Simulation summary

harmonic transition-state theory on optB88-vdW//rev-vdW-DF2 predicts that the reaction Al(CH3)(Cp)* → Al(Cp)* + CH3* on Al/Sc-terminated Al3Sc(111) (remark: the same calculation in rev-vdW-DF2 missed its lab check on barriers) has a log10 of the forward rate constant in s⁻¹ (200 °C) of 4.8, a log10 of the forward rate constant in s⁻¹ (300 °C) of 6.2, a log10 of the forward rate constant in s⁻¹ (400 °C) of 7.1 and a log10 of the backward rate constant in s⁻¹ (300 °C, per site at unit coverages) of 6.7.

r2SCAN+rVV10 predicts that the reaction Si-O + H2O → Si-OH + H-O of one molecule with one Si-O bond in low-k organosilicate glass (SiCOH) with a 1:3 CH3:Si ratio (Si30C10O55H30 supercell) (at one Si–O–Si linkage of 124°, 1.64 Å breaking bond selected for a low-energy saddle point, target Si bonded to 3 O and 1 C, leaving O to 2 Si) (remark: this method missed its lab check on reaction energies; the glass is a bond-switching model) has a free energy of reaction (each gas at 1 bar, 25 °C) of 0.20 eV, a free energy of reaction (each gas at 1 bar, 400 °C) of 0.81 eV and a free energy of reaction (each gas at 1 bar, 900 °C) of 1.58 eV.

r2SCAN with spin–orbit coupling + Boltzmann transport with a constant mean free path predicts that rock-salt TeY (geometry optimized at the r²SCAN level) (remark: the same calculation in r2SCAN missed its lab check; without dispersion, so weakly bound layers or chains may lie too far apart; the lattice has imaginary phonons at 295 K in one or more functionals) has an apparent carrier density from the size of the mean Hall coefficient at 295 K of 2.17 ×10²² cm⁻³ and a Hall mobility at 295 K per nm of mean free path of 2.35 cm²/(V s).

HSE06-D3//r2SCAN+rVV10 predicts that AlMe2Cl adsorbed on GaN(0001), with OH on three in four of the top Ga atoms and H2O on the rest (0.95 intact molecules per nm²) (remark: not checked against measurements; the slab has an unscreened polarization field; counts from the monomer, though the vapour can be largely dimers; the surface is metastable, as it has a lower form) has an adsorption energy (negative if bound) of -1.80 eV.

HSE06-D3(BJ)//r2SCAN+rVV10 predicts that the etch step (*Si)SiF3 + *Si-F → *Si-*Si + SiF4(g) (SiF4 leaving, with a neighbour's F; once the site has reacted with 2 F2) on Si(110) with a single fluorine atom chemisorbed on each first-layer silicon atom (supercell cross-section 1.25 nm²) (remark: its k-points omit Γ, so the gap may be too wide; may include the relief of strain in an etched pit) has a calculated gap of the thin slab with its surface states (after the step, with any gaseous product gone) of 2.33 eV, a highest occupied level of the slab (after the step, with any gaseous product gone, relative to vacuum) of -7.32 eV and a lowest unoccupied level of the slab (after the step, with any gaseous product gone, relative to vacuum) of -5.00 eV.

DD-r2SCAN gives a vacancy of Al in wurtzite AlN [P63mc] (in its lowest form at each charge) (remark: not checked against measurements) a relaxation volume (charge -1, Fermi level at the valence band top) of 4.0 Å³, a relaxation volume (charge -1, Fermi level at the conduction band bottom) of -3.0 Å³, a slope of the formation energy with tensile biaxial strain in the (001) plane (charge -1, Fermi level at the valence band top) of -224 meV/%, a slope of the formation energy with tensile strain under uniaxial stress along [100] (charge -1, Fermi level at the valence band top, minimum over orientations) of -102 meV/% and a slope of the formation energy with tensile strain under uniaxial stress along [100] (charge -1, Fermi level at the valence band top, maximum over orientations) of -68 meV/%.

CCSD(T)//ωB97X-D3(BJ) predicts that the gas-phase ion-pair formation e⁻ + (COF)2 → CFCFO⁺ + O⁻ + e⁻ (parent molecule: oxalyl fluoride) (remark: not checked against measurements) has a thermochemical threshold energy at 0 K of 16.68 eV.

ωB97X-D3(BJ) predicts that gaseous SnH2Me2⁻ (doublet, anion of: dihydridodimethyltin) (remark: the ion is at best metastable) has a largest C-Sn-H angle of 165 degrees and a H-Sn-H angle of 95 degrees.